Calculated properties

tetragonal ordered LaAs0.5Sb0.5 (space group P4/mmm, no. 123)
functional: r2SCAN+rVV10
E_form: -1.63 eV atom⁻¹

FrRb2Ag3P2 (space group R-3m)
functional: PBEsol
C33: 46.29 GPa
C44: 14.25 GPa
Voigt-Reuss-Hill Poisson ratio ν_VRH: 0.298
polycrystalline longitudinal elastic wave velocity vl: 2.716 km/s
speed of sound (shear waves, polycrystal): 1.456 km/s
θD from elastic constants: 158.4 K

monoclinic ordered GeS0.8Te0.2 (space group C2/m, no. 12)
functional: HSE06
conduction-band effective mass: 0.12 m_e

rhombohedral LaLuS2 (space group R3m, no. 160)
functional: PET-OMat-S (machine-learned potential)
lowest zone-centre optic mode frequency (negative when imaginary): 97.47 1/cm

cubic Zr3TiN (space group Pm-3m, no. 221)
functional: LDA
density of states within about 0.2 eV of the Fermi energy: 0.943 states/eV per atom

orthorhombic AgIn2NiSb2 (space group F222, no. 22)
functional: HSE06
density of states within about 0.4 eV of the Fermi energy: 0.381 states/eV per atom

hexagonal YTlSSe (space group P-6m2, no. 187)
functional: r2SCAN+rVV10
theoretical Eg^dir: 2.678 eV

GaInNAs (space group Pmn21), -3% biaxial strain in the (001) plane, other dimensions held
functional: PET-OMat-S (machine-learned potential)
E(ε) − E(0): 21.55 meV per atom
mean biaxial stress (tension positive): -6.319 GPa

rhombohedral CsCl3 (space group R-3m, no. 166)
functional: HISS
bulk modulus B: 10 GPa

monoclinic Sr2WO5 (space group C2/c, no. 15)
functional: LDA
remark: doubtful: it includes the strain energy of another functional's geometry
E_form: -3.04 eV atom⁻¹

rhombohedral BaSrAsI (space group R3m, no. 160), (11-20)-plane biaxial strain: +0.8%
functional: MACE-MPA-0 (machine-learned potential)
remark: without LO-TO splitting
highest optical phonon frequency at Γ: 136 1/cm

rhombohedral Pb7S5Se2 (space group R-3m, no. 166)
functional: rMS-RPBEl
mean atomic volume: 27.8 Å3/atom